Simulation summary

Within r2SCAN, the $\mathrm{Si_{i}}$ defect in 4H-carborundum (P6$_3$mc) (4H polytype, charge 0, Cs symmetry, local vibrational mode: the 4th highest of 4 found about its light atoms, mostly of atoms other than the defect's Si, in a phonon gap) (remark: further local modes may be missing) is found to have a fraction of the mode's kinetic energy localized on the defect's Si atom of 0.02 and an E$_{kin}$(atom)/E$_{kin}$(mode) for Si at 2.55 Å from the defect Si (smaller ratio of 2 such atoms) of 0.02.
Within r2SCAN, the $\mathrm{C_{i}}$ defect in monoclinic zirconium(IV) oxide (charge +4, C1 symmetry, local vibrational mode: the 3rd highest of 4, mostly of atoms other than the defect's C) (remark: the structure may be metastable in r2SCAN) is found to have a modal KE fraction (O neighbour, 1.29 Å from defect C) of 0.36, a mode kinetic energy fraction on O at 1.28 Å from the defect C atom (higher value of 2 such neighbors) of 0.32 and a kinetic energy distribution (KED) fraction for the more weakly contributing of 2 O atoms located 1.28 Å from the defect C of 0.31.
Within r2SCAN, the ($\mathrm{O_{i}}$ + $\mathrm{Al_{Zn}}$) complex in indium gallium zinc oxide (P2/m) (Ga and Zn ordered in rows, charge -1, C1 symmetry, local vibrational mode: the 3rd highest of 5 found about its light atoms, mostly of atoms other than the defect's O and Al) (remark: further local modes may be missing) is found to have a fraction of the mode's kinetic energy on a nearby O atom (larger contribution of 2 such atoms) of 0.44, a mode kinetic energy fraction on O at 1.89 Å from the defect Al atom (higher value of 2 such neighbors) of 0.30, a mode kinetic energy fraction on the smaller contributor of 2 nearby O atoms of 0.05, a kinetic energy distribution (KED) fraction for the more weakly contributing of 2 O atoms located 1.89 Å from the defect Al of 0.04 and a fraction of the mode's kinetic energy localized on the defect's O atom of 0.03.
The ($\mathrm{Si_{N}}$ + $\mathrm{Hf_{Si}}$) complex in beta-trisilicon tetranitride (P6$_3$/m) (charge +4, Cs symmetry, local vibrational mode: the 2nd highest of 4 found about its light atoms, mostly of atoms other than the defect's Si, in a phonon gap) was studied in r2SCAN (remark: further local modes may be missing), where its mode kinetic energy fraction on N at 1.75 Å from the defect Si atom (higher value of 2 such neighbors) equals 0.23, its kinetic energy distribution (KED) fraction for one nitrogen atom in the vicinity of the defect equals 0.21, its kinetic energy distribution (KED) fraction for the more weakly contributing of 2 N atoms located 1.75 Å from the defect Si equals 0.18, its modal KE fraction (N neighbour, 1.87 Å from defect Si) equals 0.02 and its fraction of the mode's kinetic energy localized on the defect's Si atom equals 0.02.
Within r2SCAN, the ($\mathrm{Ni_{i}}$ + $\mathrm{B_{Si}}$) complex in diamond cubic elemental silicon (charge -1, C3v symmetry, local vibrational mode: the only one found about its light atoms) (remark: further local modes may be missing) is found to have a fraction of the mode's kinetic energy localized on the defect's B atom of 0.88, a fraction of the mode's kinetic energy on a Si atom 2.03 Å from the defect's B atom of 0.09 and a displacement angle θ relative to ⟨111⟩ (defect B) of 0 degrees.
Within r2SCAN, the ($\mathrm{H_{i}}$ + $\mathrm{V_{O}}$) complex in ordered Hf$_{0.5}$Zr$_{0.5}$O$_2$ (Pc) (polar orthorhombic phase, Hf and Zr in alternate (001) planes, charge -1, at a 4-fold site of O, C1 symmetry, local vibrational mode: the 2nd highest of 2) is found to have a fraction of the mode's kinetic energy localized on the defect's H atom of 0.96.
The $\mathrm{H_{i}}$ defect in boron nitride (F$\bar{4}$3m) (charge +1, Cs symmetry, local vibrational mode: the 2nd highest of 2, a bend or wag of H across its bond to N) was studied in r2SCAN, where its fraction of the mode's kinetic energy localized on the defect's H atom equals 0.75, its modal KE fraction (N neighbour, 1.00 Å from defect H) equals 0.11, its fraction of the mode's kinetic energy on a B atom 1.40 Å from the defect's H atom equals 0.09 and its displacement angle θ relative to ⟨100⟩ (defect H) equals 11 degrees.
The ($\mathrm{H_{i}}$ + $\mathrm{Ge_{Ga}}$) complex in β-gallium sesquioxide (C2/m) (charge 0, at a 4-fold site of Ga, C1 symmetry, local vibrational mode: the 2nd highest of 3, mainly a stretch of Ga-H) was studied in r2SCAN, where its fraction of the mode's kinetic energy localized on the defect's H atom equals 0.95.
Within r2SCAN, the ($\mathrm{H_{i}}$ + $\mathrm{F_{i}}$) complex in wurtzite gallium mononitride (P6$_3$mc) (charge 0, Cs symmetry, local vibrational mode: the 7th highest of 8, in a phonon gap) is found to have a modal KE fraction (N neighbour, 1.01 Å from defect H) of 0.57, a fraction of the mode's kinetic energy localized on the defect's F atom of 0.14, a fraction of the mode's kinetic energy localized on the defect's H atom of 0.05 and a kinetic energy distribution (KED) fraction for one gallium atom in the vicinity of the defect of 0.05.
Within r2SCAN, Sn on Zn's site next to interstitial H in wurtzite ZnO (P63mc) (charge +1, Cs symmetry, local vibrational mode: the 4th highest of 4, mostly of atoms other than the defect's H, in a phonon gap) is found to have a modal KE fraction (O neighbour, 0.97 Å from defect H) of 0.63, a fraction of the mode's kinetic energy on a nearby Zn atom (larger contribution of 2 such atoms) of 0.07, a mode kinetic energy fraction on the smaller contributor of 2 nearby Zn atoms of 0.06, a fraction of the mode's kinetic energy localized on the defect's H atom of 0.04, a kinetic energy distribution (KED) fraction for one tin atom in the vicinity of the defect of 0.03 and a kinetic energy distribution (KED) fraction for one oxygen atom in the vicinity of the defect of 0.02.
The ($\mathrm{Ge_{Si}}$ + $\mathrm{F_{O}}$) complex in low quartz (silicon(IV) oxide) (charge 0, C1 symmetry, local vibrational mode: the only one, mainly a stretch of Si-F, in a phonon gap) was studied in r2SCAN, where its fraction of the mode's kinetic energy localized on the defect's F atom equals 0.48, its fraction of the mode's kinetic energy on a Si atom 1.57 Å from the defect's F atom equals 0.43 and its angle between the c axis and the displacement of the defect F atom equals 70 degrees.
Si on Hf's site next to interstitial H in HfO2 (Pca21) (charge +1, C1 symmetry, local vibrational mode: the highest of 2, mainly a stretch of O-H) was studied in r2SCAN, where its fraction of the mode's kinetic energy localized on the defect's H atom equals 0.94 and its modal KE fraction (O neighbour, 0.98 Å from defect H) equals 0.06.
Within r2SCAN, the ($\mathrm{H_{i}}$ + $\mathrm{Be_{C}}$) complex in diamond (carbon) (charge -1, Cs symmetry, local vibrational mode: the highest of 3) is found to have a fraction of the mode's kinetic energy localized on the defect's H atom of 0.93, a fraction of the mode's kinetic energy localized on the defect's Be atom of 0.04 and a displacement angle θ relative to ⟨111⟩ (defect H) of 21 degrees.
Within r2SCAN, N on O's site next to P on Si's site in HfSiO4 (I41/amd) (charge -2, Cs symmetry, local vibrational mode: the highest of 3, mainly a stretch of P-N) (remark: may lie within the host's longitudinal optical band) is found to have a fraction of the mode's kinetic energy localized on the defect's N atom of 0.58, a fraction of the mode's kinetic energy localized on the defect's P atom of 0.23, a modal KE fraction (O neighbour, 2.46 Å from defect N) of 0.03 and an angle between the c axis and the displacement of the defect N atom of 4 degrees.
Within r2SCAN, the ($\mathrm{Zn_{Ga}}$ + $\mathrm{O_{P}}$) complex in zincblende gallium monophosphide (charge 0, C3v symmetry, local vibrational mode: the 2nd highest of 2, in a phonon gap) is found to have a fraction of the mode's kinetic energy localized on the defect's O atom of 0.66, a squared amplitude of the normalized mass-weighted eigenvector on a Ga atom 2.02 Å from the defect O, largest of 3 such values of 0.06, a mode KE fraction on one Ga at 2.02 Å from defect O (2nd highest of 3 values) of 0.06, a 3rd largest fractional contribution to the mode kinetic energy among the 3 Ga neighbors 2.02 Å away from the O of the defect of 0.06 and a displacement angle θ relative to ⟨111⟩ (defect O) of 0 degrees.
Within r2SCAN, the ($\mathrm{H_{i}}$ + $\mathrm{V_{Si}}$) complex in zincblende Si$_{0.5}$Ge$_{0.5}$ (an ordered alloy, charge 0, Cs symmetry, local vibrational mode: the highest of 3, mainly a stretch of Ge-H) is found to have a fraction of the mode's kinetic energy localized on the defect's H atom of 0.99 and a displacement angle θ relative to ⟨111⟩ (defect H) of 2 degrees.
The ($\mathrm{Mo_{In}}$ + $\mathrm{C_{O}}$) complex in bixbyite diindium trioxide (charge +3, C1 symmetry, local vibrational mode: the highest of 2, an asymmetric O-C-Mo stretch) was studied in r2SCAN, where its fraction of the mode's kinetic energy localized on the defect's C atom equals 0.74, its modal KE fraction (O neighbour, 1.33 Å from defect C) equals 0.25 and its displacement angle θ relative to ⟨100⟩ (defect C) equals 26 degrees.
The $\mathrm{H_{i}}$ defect in sinoite (disilicon dinitride oxide) (charge -1, C1 symmetry, local vibrational mode: the highest of 2, mainly a stretch of Si-H) was studied in r2SCAN, where its fraction of the mode's kinetic energy localized on the defect's H atom equals 0.97 and its fraction of the mode's kinetic energy on a Si atom 1.52 Å from the defect's H atom equals 0.02.